| Formula | Space group | System | Theory | Remark | Electron effective mass [electron masses] |
|---|---|---|---|---|---|
| ordered Cs0.5Rb0.5NaSe0.5S0.5 | #38 | - | DFT (PBEsol) | doubtful: it relaxed to a cell whose proportions differ from the given one's by over 8% | 0.25 |
| GaNiTlF6 | #149 | - | HSE06 hybrid DFT | - | 2.97 |
| Hf2Si5C7 | R3m | - | DFT (PBEsol) | - | 0.47 |
| MgNa2SnSe4 | I-4 | - | r2SCAN meta-GGA | - | 0.31 |
| MoV2O8 | #35 | - | PBEsol+U | - | 0.85 |
| C38H22 | #14 | external pressure of 1 GPa | r2SCAN+D3(BJ) | doubtful: two programs disagree under rVV10 | 2.83 |
| Sr2BiAsO2Te3 | Cm | - | r2SCAN+rVV10 | doubtful | 0.33 |
| CCl2F3I | #64 | -1.2% axial strain in the [001] direction | rVV10 | doubtful | 1.29 |